DFT results

According to r²SCAN, La₂CrGa₆ (110) (space group #225) (12.6 Å film) (remark: not the ground state) has a magnetic moment of 0.37 μB/atom.
According to vdW-DF-cx, KNa2P (space group Fm-3m) has an average electron effective mass of 0.13 m₀.
According to r2SCAN-L, the neutral Ca self-interstitial (Caᵢ) in SrCa₂Zn₂Si₂ (space group #166) (28-atom cell, from the pure elements) (remark: doubtful: it includes the strain energy of another functional's geometry) has a defect formation energy of 1.57 eV.
According to PET-OMAD-S (machine-learned potential), Ge on the Ti site (Ge_Ti) in TiSi₂ (space group #153) (1 in 9) has a ΔE_sub of 3.77 eV.
At the HSE level, EuGa₂Al₂ (100) (space group #139) (6.3 Å film) shows an E_vac − E_F of 4.13 eV.
At the PET-OMat-S (machine-learned potential) level, a neutral vacant Br site (Va_Br) (site 1 of 2) in Cs₂AsBr₅ (space group #107) (32-atom cell, from the pure elements) shows a defect formation energy of 1.69 eV.
According to HSE, the (010) surface of Sr6S5Se (space group C2/m) (12.7 Å film) has a calculated direct band gap of 3.028 eV.
According to r2SCAN+rVV10, a neutral Cl-on-Se antisite in Rb2SeCl6 (space group Fm-3m) (36-atom cell) has a total spin magnetic moment of the cell of 1 μ_B and a max. atomic spin moment m_s of 0.362 μ_B.